According to transition-state theory on PBEsol with r2SCAN+rVV10's prefactor, an isolated Mo atom adsorbed at the B-type ledge of Ir(111) (triangular microfacet geometry) (remark: the same calculation in r2SCAN+rVV10 missed its lab check on barriers) has a rate per path of hopping along the step's foot (25 °C) of 0.0065 s⁻¹, a rate per path of hopping along the step's foot (100 °C) of 5.1 s⁻¹, a rate per path of hopping along the step's foot (250 °C) of 10000 s⁻¹ and a rate per path of hopping along the step's foot (400 °C) of 680000 s⁻¹.
According to ωB97M-V//ωB97X-D3(BJ), gaseous ZrCl(OH)2 (name: chlorodihydroxozirconium) has a change in the cation's energy on relaxing from the neutral's geometry of -0.23 eV and a change in the anion's energy on relaxing from the neutral's geometry of -0.09 eV.
At the ωB97X-D3(BJ) level, gaseous TiOF2 (name: difluorooxotitanium) shows a Hirshfeld charge on the Ti atom of 0.93 e, a Hirshfeld charge on the O atom of -0.38 e and a Hirshfeld charge on each F atom of -0.28 e.
At the r2SCAN-D4/SMD//B3LYP-D4 level, the aqueous reaction of [In(OH)3-NH2]⁻, a cluster representing InN in basic solution, with OH⁻ to cleave the In-N bond (3 further explicit waters, etchant at 1 mol/L, hydrolysis) (remark: this method missed its lab check; continuum solvation is poor at so high a charge; includes the metal's uptake of water; the metal may hold too few waters) shows a Gibbs energy of the reactant complex relative to the separated reactants (25 °C) of -43.4 kJ/mol, a Gibbs energy of the transition state relative to the separated reactants (In-N breaks, 25 °C) of -20.2 kJ/mol and a Gibbs energy of the product complex relative to the separated reactants (25 °C) of -33.7 kJ/mol.
According to r2SCAN, a •N≡Ga3 center near the Si3N4 interface with polar Al0.25Ga0.75N surfaces (0.9 Å into the Al0.25Ga0.75N from interface 2, the N face, (000-1), of Al0.25Ga0.75N against Si3N4, total charge 0, reaction: N• + H2 → N-H + H) (remark: one path at one site in one model; the released atom ends up bonded, not free; the start is hardly a minimum; not checked against measurements) has a forward barrier of 0.01 eV and a reaction energy (final less initial state) of -1.05 eV.
According to r2SCAN+rVV10//rev-vdW-DF2, the reaction CH3CH2CH2CH2* → CH3CH2CH2CH* + H* on Ru(0001) (remark: not checked against measurements) has a reaction energy (each species adsorbed separately) of -0.44 eV.
According to PBE0-D3(BJ)//ωB97X-D3(BJ), the gas-phase dissociative ionization e⁻ + CHF2OCH3 → CHF2OCH2 + H⁺ + 2 e⁻ (parent molecule: difluoromethyl methyl ether) has a thermochemical threshold energy at 0 K of 17.72 eV.
According to rev-vdW-DF2 on r2SCAN+rVV10 geometries, one Y atom on an ideal, vacancy-free hexagonal bilayer SiO2 film (free-standing) (remark: the same calculation in r2SCAN+rVV10 missed its lab check) has a binding energy (at its deepest site, against the free atom, positive if bound) of 1.60 eV.
At the harmonic transition-state theory on RPBE//rev-vdW-DF2 level, the reaction Rh(cod)(Cp)* → Rh(cyclo[CH2CH2CHCHCH2CHCHCH])(Cp)* + H* on Rh(111) precovered with 10.2 H per nm² (1.57 nm² cell, cod: 1,5-cyclooctadiene) (remark: any barrier to entering the layer is left out; may be too fast, as any rise to the separated fragments isn't counted) shows a log10 of the reaction probability per collision from the gas (300 °C, if the layer doesn't block it) of -13.3.
At the PBEsol level, LaPd2In (space group P63/mmc) (r2SCAN structure) shows a mean Fermi velocity of 6.23 ×10⁵ m/s.
According to rev-vdW-DF2, the reaction CCHCHO* → CCHCO* + H* on Cu(111) (remark: not checked against measurements) has a reaction energy (each species adsorbed separately) of 0.82 eV.
At the transition-state theory on ωB97M-V//r2SCAN+rVV10 level, the reaction O-H* + Ru(EtCp)2 → O-Ru(EtCp)* + EtCpH (Ru(EtCp)2 = bis(ethylcyclopentadienyl)ruthenium) at a full inhibitor layer of (dimethylamino)trimethylsilane (bound by SiMe3(NMe2) + H* → SiC3H9* + C2H7N; 2.5 per nm²), less one molecule per cell, on (101) face of α-cristobalite (SiO2) bearing 4.9 single silanol groups per square nanometer (1.63 nm² cell, gas at 10 Pa) (remark: not checked against measurements; the separated products may be too high; with estimated vibrations) shows a Arrhenius activation energy of desorption of the gaseous product (250 °C) of 1.04 eV and a log10 of the rate constant of desorption of the gaseous product in s⁻¹ (250 °C) of 7.7.
According to ωB97M-V/SMD//B3LYP-D4, the intermediate in the aqueous oxidation of the Ge-Ge bond of Ge(GeH3)(OH)2-GeH3 (a cluster model of germanium) by peracetic acid with HF (3 further explicit waters, etchant at 1 mol/L, its parts already together, multistep oxidation; at this point: adduct) has a Ge-Ge Wiberg bond order (bond to the leaving group) of 0.93, an intrinsic atomic orbital charge on the central Ge of 0.86 e and an intrinsic atomic orbital charge on the leaving Ge of 0.29 e.
At the ωB97M-V/SMD//B3LYP-D4 level, the aqueous oxidation of the Si-Si bond of SiH(GeH3)(SiH3)-SiH3 (a cluster model of SiGe) by peracetic acid (3 further explicit waters, etchant at 1 mol/L, one-step oxidation) (remark: this method missed its lab check; the change with temperature is unreliable) shows a Gibbs energy barrier at 80 °C (largest rise from the reactants or any minimum reached first) of 125.4 kJ/mol and a log10 of the Eyring rate per bond in s⁻¹ (80 °C, 1 mol/L of etchant) of -5.7.
At the rev-vdW-DF2//r2SCAN+rVV10 level, the removal of one surface atom as Al(g) on initially bare Al(111), after adsorbing 10.9 N per nm² (0.83 nm² cell) (remark: not checked against measurements; a rebuilt layer, which a real surface needn't reach; an upper bound) shows a removal energy (at the easiest site found, with any ligands taken from the surface) of 4.17 eV.
At the r2SCAN level, baddeleyite-type (P21/c) HfO2 with 3.12% of O sites left empty and no charge compensation of the vacancies (clamped to the polar phase's (111) plane at 0% biaxial strain, in its own lowest orientation, Hf32O62 cell) (remark: not checked against measurements; the monoclinic phase is strongly distorted) shows a calculated band gap (counting any defect levels) of 1.54 eV.
According to r2SCAN+rVV10, tricarbonyl(trimethylenemethane)ruthenium adsorbed on a full inhibitor layer of acetic acid (bound by AcOH + OH* → C2H3O2* + H2O; 4.5 per nm²) on m-ZrO2(-111) hydroxylated with 4.5 bridging OH nm⁻² (1.33 nm² cell) has a shortest distance from the molecule's O to the surface's Zr of 2.60 Å, a height of the precursor's Ru above the undisturbed layer's top heavy atom of 1.4 Å and a net Bader charge of the adsorbed molecule of -0.01 e.
According to HSE06, monoclinic AuAl (space group No. 11) (remark: not checked against measurements) has a ballistic conductance per area (across the (001) plane) of 0.637 ×10¹⁵ S/m², a ballistic conductance per area (across the (100) plane) of 0.402 ×10¹⁵ S/m², a ballistic conductance per area (across the (010) plane) of 0.482 ×10¹⁵ S/m², a ballistic conductance per area (across the (110) plane) of 0.494 ×10¹⁵ S/m², a ballistic conductance per area (across the (101) plane) of 0.549 ×10¹⁵ S/m² and a ballistic conductance per area (across the (011) plane) of 0.546 ×10¹⁵ S/m².
According to PBE0-D3(BJ)//ωB97X-D3(BJ), the gas-phase dissociative ionization e⁻ + TiCp(OMe) → Ti(OMe)⁺ + Cp + 2 e⁻ (remark: not checked against measurements) has a thermochemical threshold energy at 0 K of 10.61 eV.
According to r2SCAN, wurtzite GaN containing 16.7 at.% scandium relative to total cations ((0001) film at +3% biaxial strain, one quasi-random Ga40Sc8N48 cell) (remark: not checked against measurements) has an electromechanical coupling kt² of 10.4 %.
At the scalar-relativistic MP2 level, an isolated neutral Co–Sn atom pair (lowest electronic state found, head-on collision, by centre-of-mass energy) (remark: not checked against measurements) shows a distance of closest approach (at 100 eV) of 1.098 Å and a distance of closest approach (at 300 eV) of 0.854 Å.
At the collision-limit rate theory on ωB97M-V//ωB97X-D3(BJ) level, the gas-phase protolysis Pt(acac)2 + CH3OH → Pt(CH3O)(acac) + Hacac (Hacac: acetylacetone (enol), acac: acetylacetonate) (remark: this method missed its lab check on rates; no saddle was found, and the real rate may be far lower) shows a log10 of an upper bound on the rate constant in cm³ molecule⁻¹ s⁻¹ (100 °C, high-pressure limit) of -34.5, a log10 of an upper bound on the rate constant in cm³ molecule⁻¹ s⁻¹ (200 °C, high-pressure limit) of -28.5, a log10 of an upper bound on the rate constant in cm³ molecule⁻¹ s⁻¹ (300 °C, high-pressure limit) of -24.6 and a log10 of an upper bound on the rate constant in cm³ molecule⁻¹ s⁻¹ (400 °C, high-pressure limit) of -21.9.
At the r2SCAN+rVV10 level, single Li atom on freestanding 1H-WS2 monolayer with one S vacancy in the top S layer (where it lands from above) (remark: this method missed its lab check) shows a height above the sheet's mid-plane of 2.39 Å.
According to HSE06, copper replacing silicon in tetragonal GeSi3 (space group No. 115) (an ordered alloy, on the 2g site with 2 Si + 2 Ge neighbours at a mean 2.38 Å, with the pure elements as reservoirs) (remark: not checked against measurements) has a formation energy with Fermi level in mid gap of 2.50 eV, a most stable charge with Fermi level in mid gap of -1 e, a formation energy with Fermi level at valence band top (charge 0) of 2.50 eV, a formation energy with Fermi level at valence band top (charge -1) of 2.96 eV and a formation energy with Fermi level at valence band top (charge -2) of 3.79 eV.
At the r2SCAN+rVV10 level, an unsupported 2-cation-layer Hf0.5Zr0.5O2 (111) slab cleaved from the centrosymmetric orthorhombic Pbcn phase (indexed on a 4.9 × 5.7 × 5.2 Å cell, Hf and Zr in alternate planes, bare) (remark: not checked against measurements; the film left that phase as it relaxed, and what it became depends on the search) shows a mean bond length in cation layer 1 (counted from the surface, mean of both faces) of 2.099 Å.
At the r2SCAN+rVV10 level, H2 on the fluorinated rutile TiO2(110) surface carrying 5.2 terminal and 5.2 bridging F atoms per nm² (coverage 0.87 per nm², intact) (remark: the surface is metastable, as it has a lower form) shows a net Bader charge on the adsorbate of 0.01 e and a vacuum level shift on adsorption of -0.01 eV.
At the r2SCAN-D4//ωB97X-D3(BJ) level, the gas-phase dissociation ZrI → Zr + I (remark: not checked against measurements; includes a large, rough spin-orbit shift; a ground state's spin is unsure; an atom's spin-orbit lowering may be too small) shows a bond dissociation energy at 0 K of 3.66 eV.
At the PBEsol (partly with r2SCAN force constants) + T-matrix and Boltzmann transport level, the Si vacancy in 4H-SiC (4H polytype, hexagonal (h) Si site, charge +2, no free-carrier scattering, 1e20 defects/cm³) (remark: the same calculation in r2SCAN missed its lab check on dopants that give free carriers; the defect's scattering is probably a little low; the change in the bonds probably reaches beyond the atoms calculated; from a small supercell, whose images affect the defect strongly; a lower structure may have been missed; this charge state may not be the stable one; sensitive to a small gap between the defect's levels) shows a mean phonon-defect scattering rate (2 THz) of 2.3 ns⁻¹, a mean phonon-defect scattering rate (3 THz) of 12 ns⁻¹, a mean phonon-defect scattering rate (4 THz) of 39 ns⁻¹, a mean phonon-defect scattering rate (6 THz) of 200 ns⁻¹, a mean phonon-defect scattering rate (8 THz) of 250 ns⁻¹ and a mean phonon-defect scattering rate (12 THz) of 160 ns⁻¹.
At the PBEsol ΔSCF on r2SCAN+rVV10 geometries level, a C atom (in C2H3O; bonded to O and C, and to Ta of the surface) of reacted acetic acid (split into C2H3O (on Ta) and OH (on Ta)) on distorted form of the adsorbate-free c-TaN(100) surface (coverage 0.65 per nm²) (remark: its lab check passed, but had no case like this; the thin slab distorts; the surface is metastable, as it has a lower form; the slab is probably too thin, so it may be 0.4 eV off; other products may be lower) shows a core-level C 1s binding energy (from the Fermi level, calibrated to one measured line) of 284.60 eV.
According to optB88-vdW//r2SCAN+rVV10, the reaction Si-H* + PH2(tBu) → Si-PH(tBu)* + H2 (PH2(tBu) = (tert-butyl)phosphine) on H-passivated Si(100)-2×1 with each dimer atom bonded to one H (1.18 nm² cell) (remark: r2SCAN+rVV10 missed its lab check on barriers) has an activation barrier (from the adsorbed state) of 1.91 eV and a transition-state energy (relative to the separated reactants) of 1.46 eV.
According to ωB97M-V/SMD//B3LYP-D4 with no outer waters, the complexation reaction [Zr(HPO4)(OH)2(H2O)3] + H3PO4 → [Zr(HPO4)(H2PO4)(OH)(H2O)4] in water (ligand, in any protonation state: phosphate) (remark: not checked against measurements, and ωB97M-V/SMD's mean absolute error on binding constants is 8.1 log units) has a log10 of the equilibrium constant at 25 °C of 7.1 and a standard Gibbs energy of reaction at 25 °C of -40.3 kJ/mol.
At the r2SCAN level, a hydroxyl's O at interstitial H (charge -1; with two electrons trapped on metals) in amorphous oxide with a metal composition of In:Ga:Zn = 10:1:1 (remark: such values missed their lab check; a learned potential made the glass; most sites may ionize in a larger cell; some sites aren't minima in HSE06; most sites include a lasting rearrangement of the glass; most sites are probably less stable than at charge +1) shows a size of the quadrupole coupling C_Q of ¹⁷O (mean over 17 sites) of 5.86 MHz, a size of the quadrupole coupling C_Q of ¹⁷O (lowest of 17 sites) of 4.74 MHz, a size of the quadrupole coupling C_Q of ¹⁷O (highest of 17 sites) of 7.09 MHz, a scatter (1σ) of the size of the quadrupole coupling C_Q of ¹⁷O (over 17 sites) of 0.72 MHz, a size of the quadrupole coupling C_Q of ¹⁷O (mean over the 4 sites where it's bonded to 2 In) of 6.08 MHz and a size of the quadrupole coupling C_Q of ¹⁷O (mean over the 3 sites where it's bonded to 2 In and 1 Zn) of 5.56 MHz.